First-principles data

According to r2SCAN molecular dynamics, the recoil ejection of C from the surface of bare TiC(100) (kick along the outward normal to the C atom, which has 5 C-Ti bonds to the surface and is outermost, 0.75 nm² cell at 0 K, one trajectory after a recoil of 9.722 eV) has a rise of the C (at 4.38 fs) of 0.54 Å, a rise of the C (at 9.17 fs) of 1.07 Å, a rise of the C (at 13.88 fs) of 1.51 Å, a rise of the C (at 20.71 fs) of 2.04 Å, a rise of the C (at 28.97 fs) of 2.58 Å and a rise of the C (at 37.34 fs) of 3.02 Å.